Task: estimate the GGA-PBEsol result for Pu₃Al (space group P4mm, No. 99) (+2.4% biaxial strain in the (001) plane).
Answer: theoretical band gap 0.00 eV

Q: What does PET-OMat-S (machine-learned potential) give for Ba2IrCuAl4 (space group Amm2) (+1.2% biaxial strain in the (100) plane)?
A: The mean atomic volume is 24.4 Å^3/atom.

Q: What does GGA-PBEsol give for Zr₄AuC₂As (space group P6̄m2, No. 187)?
A: The electronic DOS in a window of about ±0.2 eV centered on the Fermi energy is 0.538 states/eV per atom.

Q: What does SevenNet-0 (machine-learned potential) give for BaMg₂Ag₄ (space group I4/mmm, No. 139)?
A: The elastic modulus C44 is 13.37 GPa, the ν_VRH is 0.361, the speed of sound (longitudinal, polycrystalline) is 3.224 km/s, the vt (polycrystal) is 1.504 km/s and the elastic-constant Debye temperature TD is 176.7 K.

Q: What does r²SCAN+D3(BJ) give for GeH₃Cl (space group Cmc2₁, No. 36) (at 1 GPa) (remark: doubtful)?
A: The harmonic average of the effective mass of holes over crystal directions is 1.193 mₑ.

Q: What does r²SCAN+D3(BJ) give for C₆H₁₂AgN₂O₈ (space group P1̄, No. 2) (at 2 GPa)?
A: The maximum distance from H to its first-shell neighbors is 1.091 Å and the volume strain εV is -8.540 %.

Task: estimate the PET-OMat-S (machine-learned potential) result for NbCu₂ (space group Immm, No. 71) (remark: doubtful: it relaxed to a cell whose proportions differ from the given one's by over 8%).
Answer: mean atomic volume 14.0 Å^3/atom

Task: estimate the rVV10 result for BaVMnP2 (space group I-4m2) (remark: doubtful).
Answer: orbital magnetic moment μL of the most magnetic species 0.031 μ_B, ν_VRH 0.252, speed of sound (longitudinal, polycrystalline) 4.620 km/s, vt (polycrystal) 2.660 km/s and elastic-constant Debye temperature TD 324.1 K